crystal	space group	case	theory	remark	result
B20 NiSi	-	carbon-for-silicon substitution (C_Si), 1 in every 16 substituted	r2SCAN+SOC	-	substitution energy 3.61 eV
Ta8PdPt	P-1	-	SOGGA	-	average volume per atom 17.0 Å3/atom
Cu3PS4	P-43m	neutral sulfur self-interstitial (S_i), 32-atom supercell, elemental reference states	AM05	doubtful: it includes the strain energy of another functional's geometry	formation enthalpy 1.56 eV
wadsleyite (Mg2SiO4)	-	indium-for-magnesium substitution (In_Mg) (site 1 of 3), 1 in every 8 substituted	HSE06	-	substitution energy 6.39 eV
Ag2AlBSe4	I-4	P substituting for Se, 1 in 16	HSE06	-	calculated largest eigenvalue gap in the neighborhood of the Fermi level 1.970 eV; calculated HOMO-LUMO energy gap ΔE_HL 0.000 eV
Tl2HgSe2	Pbam	-	r2SCAN	-	Debye temperature derived from elastic moduli 79.41 K
RuCuAl4(1 0 1)	P4/mmm	6.7 Å thin film	PBEsol	-	workfunction 4.35 eV
SrCd2Ge2	I4/mmm	-	LDA	doubtful: it includes the strain energy of another functional's geometry	E_f -0.35 eV/atom
KHfO3	C2/m	neutral K vacancy, 40-atom cell, from the pure elements	r2SCAN	-	formation enthalpy 3.48 eV
Magnéli phase Ti6O11	P-1	Cl substituting for O (site 3 of 11), 1 in 22	r2SCAN	-	electronic DOS in a window of about ±0.4 eV centered on the Fermi energy 0.343 states/eV per atom; electron spin polarization in an energy window around E_F 56.68 %; total spin magnetic moment of the cell 4.994 μ_B; max. atomic spin moment m_s 0.518 μ_B
Fe2Pt3Al	Cmmm	(010) surface, 11.7 Å film	HISS	doubtful: it includes the strain energy of another functional's geometry	surface energy σ 2.03 J/m2
In4GaAlP6	P3m1	arsenic-for-phosphorus substitution (As_P) (site 4 of 6), 1 in every 18 substituted	r2SCAN	-	calculated HOMO-LUMO energy gap ΔE_HL 1.101 eV